Simulation summary

At the r2SCAN meta-GGA level, Ar at the Σ13 (320)[001] symmetric tilt grain boundary in fcc Cu (one solute atom per 0.69 nm²) (remark: not checked against measurements) shows a free-surface segregation energy from a substitutional site in bulk Cu (negative if bound) (solute left where the cleavage finds it) of -5.77 eV. At the r2SCAN meta-GGA level, Os segregant at the coincidence interface between Cu(111) and β-Si$_{3}$N$_{4}$(0001) (one solute atom per 0.50 nm², with Si$_{3}$N$_{4}$ strained -0.3% and -0.3% to fit a 9:1 surface-cell match at 0° rotation) (remark: not checked against measurements; an idealized interface, with no sites tried inside the Si3N4; the conductor would break within itself first; the fracture surfaces are metastable; includes a transfer of charge that parted faces wouldn't have) shows a free-surface segregation energy from a substitutional site in bulk Cu (negative if bound) (solute on the Si3N4 fracture surface) of 0.88 eV.